Calculated properties

- CsRbTe (space group F-43m, No. 216): r2SCAN+rVV10 ρ 3.50 g/cm^3, E_compound − E_competing phases 47 meV per atom, cohesive energy (E_coh) 2.57 eV per atom
- TiGeTe2Se (space group Pnma, No. 62), gap: HSE06, wavelength: 589, thickness: 500: an independent-particle absorption spectrum (r2SCAN+D4, shifted to HSE06's gap) calculated optical absorption edge minus bandgap 0.08 eV, polarization anisotropy of the absorption onset 0.04 eV, α at λ = 589 nm 31.49 per μm, maximum theoretical power conversion efficiency (PCE) of a solar absorber layer 500 nm thick 11.2 %, index of refraction at 589 nm 3.08, refractive-index anisotropy at 589 nm 0.538
- Ruddlesden-Popper Sr2HfO4 (space group I4/mmm, No. 139): G₀W₀@r2SCAN smallest direct quasiparticle gap from G0W0 on top of r2SCAN 6.08 eV, smallest vertical gap minus band gap by single-shot GW on r2SCAN orbitals 0.22 eV
- manganese dioxide (space group P4_2/m, No. 84): r2SCAN largest altermagnetic band splitting 0.35 eV, average altermagnetic spin splitting 0.041 eV, energy of the lowest non-altermagnetic order relative to the lowest altermagnetic order 4.0 meV per magnetic atom
- PaAl3 (space group R-3m, No. 166): r2SCAN bulk modulus B 101 GPa
- Li3AgB2 (space group P3m1, No. 156): r2SCAN bulk modulus B 44 GPa
- Rb3Fe2Cl9 (space group P6_3mc, No. 186): HSE06+D3 V/N 25.3 A^3/atom
- InSiSe3 (space group R-3): r2SCAN+rVV10 V/N 25.0 A^3/atom
- Li3AsSe3 (space group R3c, No. 161): r2SCAN formation energy per atom -0.96 eV per atom
- zinc-blende cadmium telluride (space group F-43m, No. 216): DD-r2SCANH with spin-orbit coupling calculated electronic band gap 1.59 eV [experimental value: band gap 1.5 eV (sphalerite, at Γ)]
- KBa2TiO4F (space group I4/mcm): the learned potential PET-MAD, at its own relaxed structure and not DFT's MLIP-relaxed volume 17.76 A^3/atom, ML-potential formation energy at its own relaxed geometry -3.200 eV per atom, MLIP E_hull (MLIP-relaxed structure) 29 meV per atom
- CsNaAu2S2 (space group Cmme, No. 67): r2SCAN+rVV10 magnetic moment per atom 0.00 μ_B/atom